Calculated properties

amorphous ZrO2 layer between (001)-oriented TiN electrodes with an additional 5.2 oxygen atoms per square nanometre, O on N's site (in the electrode's outer plane; nearest its centre are O at 0.0 Å, Ti at 2.0 Å and Ti at 2.2 Å) in a stack by PBEsol on r2SCAN geometries (remark: atoms' shifts narrowly missed their lab check; one small model of the interface) → initial-state contribution to the defect-induced Ti 2p binding-energy shift of an atom 2.0 Å from the defect's center 0.11 eV, defect-induced initial-state Ti 2p binding-energy shift averaged over 2 atoms 2.2 Å from the defect center (lower-valued of 2 site types at that distance) 0.08 eV, defect-induced Ti 2p XPS binding energy shift in the initial-state approximation for the one atom of the higher-valued of 2 types located 2.2 Å from the center of the defect 0.19 eV, initial-state contribution to the defect-induced Ti 2p binding-energy shift of an atom 2.3 Å from the defect's center 0.15 eV, initial-state contribution to the defect-induced O 1s binding-energy shift of an atom 2.5 Å from the defect's center 0.01 eV, defect-induced N 1s BE shift without final-state effects (mean of 4 atoms 2.9 Å from the defect center) 0.04 eV
amorphous HfO2 film with Ti3AlC(001) top and bottom electrodes, C vacancy (2.0 Å into the electrode from the electrode's outer plane; nearest its centre are Ti at 2.0 Å, Ti at 2.0 Å and Ti at 2.0 Å) in a stack by PBEsol on r2SCAN geometries (remark: atoms' shifts narrowly missed their lab check; one small model of the interface; the stack's own moments are left out) → defect-induced Ti 2p BE shift without final-state effects (mean of 4 atoms 2.0 Å from the defect center) 0.00 eV, initial-state contribution to the defect-induced Ti 2p binding-energy shift of an atom 2.1 Å from the defect's center -0.10 eV, initial-state contribution to the defect-induced Ti 2p binding-energy shift of an atom 2.2 Å from the defect's center 0.00 eV, initial-state contribution to the defect-induced Al 2p binding-energy shift of an atom 3.4 Å from the defect's center -0.09 eV, defect-induced Al 2p BE shift without final-state effects (mean of 2 atoms 3.5 Å from the defect center) -0.08 eV, defect-induced Al 2p BE shift without final-state effects (mean of 5 atoms 3.6 Å from the defect center) -0.04 eV